{"compound": "Ga2SrTe4", "space_group": "I422, no. 97", "method": "r²SCAN+rVV10", "bulk modulus K [GPa]": 29}
{"compound": "Mg3ScAsO16S3", "space_group": "P-4m2, no. 115", "method": "r2SCAN", "shear modulus μ [GPa]": 57, "Young modulus [GPa]": 147}
{"compound": "Ag3SnGe4P6", "space_group": "I-42m", "system": "(103) surface", "method": "r2SCAN", "remark": "perhaps lowered by a distortion", "surface energy [J/m²]": 0.87}
{"compound": "Ca3MgTi2O8", "space_group": "P21/c", "method": "HSE06", "calculated band-gap energy [eV]": 6.05}